DFT results

Al1 Ni1 (space group Pmmn)
functional: BEEF-vdW
lowest optical phonon at the zone centre (negative if imaginary): 126.2 cm⁻¹

stannite Ag₂ZnSnS₄, +1% biaxial strain in the (110) plane
functional: PET-OMAD-S (machine-learned potential)
volume: 22.5 Å³ per atom

Re1 S3 Se1 W1 (space group P3m1)
functional: DFT-LDA
density of states within about 0.2 eV of the Fermi level: 0.468 states/eV per atom

Al3 As1 In1 Sb3 (space group R3m)
functional: DFT (PBEsol)
calculated smallest direct gap: 0.358 eV

Bi1 Nb1 Ti2 (space group P4/mmm)
functional: r2SCAN meta-GGA
density: 8.717 g/cm³
mean distance to the nearest neighbour: 2.885 Å
lattice constant a: 3.524 Å
lattice constant c: 6.100 Å
mean distance from the Nb site to its 10 nearest neighbours: 2.906 Å

B1 Mg3 N3 (space group P6₃/mmc), -0.8% biaxial strain in the (10-10) plane
functional: DFT (PBEsol)
lowest optical phonon at the zone centre (negative if imaginary): 43.83 cm⁻¹

Mg3 O5 Sr2 (space group Immm), -0.8% uniaxial strain along [001]
functional: DFT (PBEsol)
volume: 12.8 Å³ per atom

Cd1 Hg3 S5 Zn1 (space group R3m), at 0.5 GPa
functional: r2SCAN meta-GGA
lowest optical phonon at the zone centre (negative if imaginary): 17.45 cm⁻¹

Cd1 Ge1 O4 Sn1 Zn1 (space group Pm), +3% shear strain between [010] and [001]
functional: r2SCAN meta-GGA
remark: without LO-TO splitting
highest zone-center phonon: 617 cm⁻¹

GaIn4As5 (space group Cm)
functional: DFT (PBEsol)
formation energy: -0.21 eV per atom

Mg1 O3 Zn2 (space group I-4m2), -2% biaxial strain in the (001) plane
functional: DFT (PBEsol)
energy relative to the unstrained cell: 3.426 meV/atom
mean in-plane stress, positive in tension: -2.126 GPa

Nb1 Zn2 (space group P6/mmm)
functional: DFT (PBEsol)
lowest optical phonon at the zone centre (negative if imaginary): 99.83 cm⁻¹
resistivity from phonons at 300 K (in the basal plane): 61.23 μΩ cm
resistivity from phonons at 300 K (along c): 16.78 μΩ cm
electron-phonon coupling constant λ: 0.263
electrons' mean free path at 300 K: 8.156 nm

Cd3 Hg2 S4 Te1 (space group Imm2), -3% biaxial strain in the (100) plane
functional: GW (G0W0 from r2SCAN)
calculated band gap: 0.68 eV

YNbO4 (space group I41/amd)
functional: PET-MAD-S 1.6+D3(BJ) (machine-learned potential)
shear modulus (Hill average): 46.09 GPa
Young's modulus (Hill average): 124.1 GPa
elastic constant C11: 238.8 GPa
elastic constant C12: 71.93 GPa
elastic constant C13: 79.61 GPa
elastic constant C33: 274.7 GPa

Na1 Nb1 O2 (space group R3m)
functional: HSE06 hybrid DFT
calculated band gap: 2.26 eV

C3 Ge1 Si4 (space group P-43m)
functional: HSE03
density of states within about 0.2 eV of the Fermi level: 0.083 states/eV per atom